Simulation summary

the Ga3Ni3Si4 (110) surface (space group Im-3m, cubic) (nonmagnetic calculation) was studied in r2SCAN, where its vacuum work function equals 4.5 eV.

Cu3O6W (space group Pa-3, cubic) (temperature: 300) was studied in r2SCAN+U (remark: without scattering by spins), where its lattice thermal conductivity along the most conductive direction at 300 K (BTE, r2SCAN+U) equals 1.56 W m⁻¹ K⁻¹, its average κ_L at 300 K without isotope scattering (r2SCAN+U, phonon BTE) equals 1.56 W m⁻¹ K⁻¹, its κ_ph,a (300 K, r2SCAN+U BTE) equals 1.56 W m⁻¹ K⁻¹, its b-axis κ_L at 300 K from the phonon BTE with r2SCAN+U equals 1.56 W m⁻¹ K⁻¹ and its κ_L along c at 300 K (r2SCAN+U, phonon BTE) equals 1.56 W m⁻¹ K⁻¹.

Within DD-r2SCANH, O9ScV3 (space group C2/c, monoclinic) is found to have a calculated band-gap energy of 5.3 eV.

Sc4As3Te (space group R-3m) was studied in PBEsol, where its ρ_calc equals 5.29 g/cm^3, its energy relative to competing phases equals 2 meV atom⁻¹ and its total density of states (TDOS) at E_F equals 0.27 per eV per atom.

Within r2SCAN, CuGe (space group Cmcm) is found to have a net spin moment of 0.0 μ_B/atom.

Within r2SCAN, CdAu2SnSe4 (space group C2/c) is found to have a ρ_calc of 7.20 g/cm^3, an energy relative to competing phases of 87 meV atom⁻¹ and a cohesive energy E_c of 2.96 eV per atom.

Within r2SCAN, ordered Sr3.5Ca0.5IrO6 (space group R32, rhombohedral) is found to have a bulk modulus of 110 GPa.

Within r2SCAN, GaGe2Li3 (space group Cmcm, orthorhombic) is found to have a ratio of the second-largest to the largest principal plasma energy of 0.39, a fraction of incident solar radiation absorbed by a flat surface of 39 %, a daylight transmittance at a film thickness of 10 nm of 37 %, a plasmonic quality factor −ε_1/ε_2 at 633 nm of 0.00, a reflectivity at 633 nm of 58 % and an absolute reflectance anisotropy between polarizations at 633 nm of 60 points.

Within r2SCAN+U, Ba2CuO3 (space group Cmcm, orthorhombic) is found to have a ρ_calc of 6.29 g/cm^3 and an energy relative to competing phases of 70 meV atom⁻¹.

Within r2SCAN, Mg2Nb6O11Yb (space group P-3m1, trigonal) is found to have a bulk modulus of 191 GPa.

Within HSE06+D3, AgAsCu2Se4 (space group I-42m, tetragonal) is found to have an enthalpy of formation of -0.2 eV per atom.

Within r2SCAN+U, CuO2Pt (space group I-4m2, tetragonal) is found to have a modulus of rigidity of 44 GPa and a tensile modulus of 123 GPa.

InMnO6Rb6 (space group P-1, triclinic) was studied in r2SCAN+U, where its MFP above which phonons contribute half of κ_L at 300 K from the Boltzmann transport equation with r²SCAN+U equals 7.3 nm and its four-phonon contribution to the total scattering rate of heat-carrying phonons at 300 K (BTE, r2SCAN+U) equals 16.2 %.

Within r2SCAN, the Al3Hf2Sc4Tc3 (10-12) surface (space group P-3m1, trigonal) is found to have a surface energy γ of 1.8 J m-2.

ordered In0.75Ga0.25Te0.25Se0.75 (space group R3m, rhombohedral) was studied in r2SCAN, where its modulus of rigidity equals 12 GPa and its tensile modulus equals 29 GPa.

Within r2SCAN, Ba2La2HfTi3O10N2 (space group P1) is found to have a calculated band-gap energy of 2.1 eV.